DFT results

r2SCAN+rVV10 run on ZnRuF7 (C2221) finished: magnetic moment = 0.00 μB/atom
r2SCAN+U run on AgFe2F8 (Pmna) finished: magnetic moment = 0.00 μB/atom
DFT (r2SCAN) run on Co2TiSi(1 0 1) slab (Pnma) finished: surface energy = 2.16 J/m2
r2SCAN+DMFT at 600 K with a fixed double counting run on Fe6PdCuAl8 (P4/mmm), double counting: fixed, bands: r2scan, kelvin: 600 finished: magnetic ions' share of the states at the poorer edge of the gap by DMFT, taken as 0 if there is no gap or a wide band sets it = 0.00 %
DFT (r2SCAN) run on YAg2O4 (C2/c) (remark: not an altermagnet) finished: spin polarisation of a current along its best direction = 0.00 %, largest altermagnetic splitting = 0.00 eV, mean altermagnetic splitting = 0.000 eV
r2SCAN+U+rVV10 run on Mn7SF12 (P1) finished: formation energy = -2.67 eV/atom
DFT (r2SCAN) run on MnFeHfN3 (P21/m) finished: density = 7.62 g/cm³, energy above competing phases = 72 meV/atom, cohesive energy = 5.66 eV/atom, states at Fermi level = 0.25 per eV per atom
r2SCAN+U run on clinopyroxene zinc metasilicate, nonmagnetic calculation finished: formation energy = -2.55 eV/atom [expt.: ZnSiO3 (monoclinic, C2/c): formation enthalpy = -1262 kJ/mol (298 K)]
DFT (r2SCAN) run on CaCrAs (P4/nmm) finished: bulk modulus = 62 GPa
r2SCAN+U run on FeOsO4 (Pnc2) finished: density = 8.18 g/cm³, energy above competing phases = 10 meV/atom
r2SCAN+rVV10 run on Al4As2Se3 (Cm) finished: calculated band gap = 1.92 eV
DFT (r2SCAN) run on Ce2CoSe4 (Pc) (remark: not an altermagnet) finished: spin polarisation of a current along its best direction = 0.00 %, largest altermagnetic splitting = 0.00 eV, mean altermagnetic splitting = 0.000 eV
DFT (r2SCAN) run on ZrTa4Mn5(10-14) slab (R-3m), nonmagnetic calculation finished: surface energy = 3.32 J/m2
r2SCANh run on CuBeO2 (P42/mmc) finished: volume = 8.6 Å³/atom
DFT (r2SCAN) run on Rb4KBaMg8Ga8(NO)F48·2H2O (P1) finished: magnetic moment = 0.00 μB/atom
DFT (r2SCAN) run on Fe3Rh (Fm-3m), (211) surface finished: surface energy = 2.56 J/m2